Simulation summary

[r2SCAN] MAX-phase Zr2InN, +4.5% shear strain between [0001] and [1-100]: density of states within about 0.2 eV of the Fermi level = 0.406 states/eV per atom, energy relative to the unstrained cell = 10.18 meV/atom, shear stress = 4.114 GPa
[PBEsol] BaCa2Zn11 (space group Immm), +3.38% shear strain between [001] and [100]: density of states within about 0.4 eV of the Fermi level = 0.360 states/eV per atom, energy relative to the unstrained cell = 1.525 meV/atom, shear stress = 0.767 GPa
[r2SCAN-L] NbW4Co5 (space group P4/mmm): formation energy = 0.26 eV per atom
[r2SCAN+D3(BJ)] CBrN (space group Pmmn), -0.8% biaxial strain in the (010) plane: volume = 21.6 Å³ per atom